Simulation summary

* lanthanum yttrium molybdenum oxide (LaY$_5$Mo$_2$O$_{12}$) (No. 1): PBEsol volume 14 Å³/atom
* palladium tungsten selenide (Pd$_3$WSe$_5$) (No. 146): r²SCAN computed band gap 0.0 eV
* ordered AlP$_{0.8}$As$_{0.2}$ (No. 82): PET-OMat-S (machine-learned potential) bulk modulus 80 GPa
* Lu$_2$S$_2$Te (No. 164): r²SCANh computed band gap 2.4 eV
* ordered Mg$_{0.25}$Cd$_{0.5}$Hg$_{0.25}$Te (No. 38): r²SCAN mean electron mass 0.07 m_e
* ScInAl2N4 (P-4m2): PBEsol elastic constant C13 141.7 GPa, elastic constant C33 217.8 GPa, elastic constant C44 88.85 GPa, Poisson's ratio (Hill average) 0.322, longitudinal speed of sound in a polycrystal 7.598 km/s, transverse speed of sound in a polycrystal 3.890 km/s
* TaZrMo$_4$ intermetallic (No. 216), lattice parameters set to HfZrMo$_4$ values: PBEsol (remark: without LO-TO splitting) top optical phonon 338 cm-1
* MgPt$_2$In intermetallic (No. 123): PBEsol lowest optical phonon at the zone centre (negative if imaginary) 88.37 cm⁻¹, resistivity from phonons at 300 K (in the basal plane) 5.020 μΩ cm, resistivity from phonons at 300 K (along c) 2.478 μΩ cm, electron-phonon coupling constant λ 0.163, electrons' mean free path at 300 K 35.66 nm